Simulation summary

With HSE06+D3(BJ), we obtain for an O dangling bond (back-bonded to two Al atoms) with added H near the amorphous Al2O3/monolayer MoS2 interface (at a depth of 2.1 Å in amorphous Al2O3 from interface 2) (remark: one site in one model; a lower structure may be missing; not checked against measurements) a passivation reaction energy (negative if exothermic) exchanging atoms with H2 molecules (Fermi level at mid-gap of monolayer MoS2) of -2.42 eV.

With transition-state theory on optB88-vdW//r2SCAN+rVV10, we obtain for the reaction Mo(CO)6 → Mo(CO)5* + CO at a full inhibitor layer of CF3COOH (bound by CF3COOH + OH* → C2O2F3* + H2O; 3.4 per nm²), less one molecule per cell, on amorphous SiO2 with 4.1 OH per nm² (1.45 nm² cell, gas at 10 Pa) (remark: not checked against measurements; one patch of a glass that a learned potential made; the slab has a lower form; with estimated vibrations) a log10 of the net rate per site in s⁻¹, ignoring competing reactions (150 °C) of -7.6, a log10 of the net rate per site in s⁻¹, ignoring competing reactions (250 °C) of -6.2 and a log10 of the net rate per site in s⁻¹, ignoring competing reactions (350 °C) of -5.2.

Calculations on an In atom (bonded to 6 O; 3.96 Å from the defect) at an O vacancy holding one H (charge +1; as H on metal; the missing O was bonded to 1 In, 1 Ga and 1 Zn; nearest metals Ga at 1.8 Å, In at 2.1 Å, Zn at 2.4 Å, In at 3.2 Å and Zn at 3.3 Å) in amorphous In-Ga-Zn-O (In:Ga:Zn = 4:2:3) with HSE06 on r2SCAN geometries (remark: such values missed their lab check, which had only other elements; a learned potential made the glass) yield a quadrupole coupling C_Q of ¹¹⁵In of -113 MHz.

Calculations on the gas-phase dissociation BMe(OEt) → BMe + OEt with PBE0-D3(BJ)//ωB97X-D3(BJ) (remark: not checked against measurements; a structure keeps a stray imaginary mode) yield a bond dissociation energy at 0 K of 4.78 eV.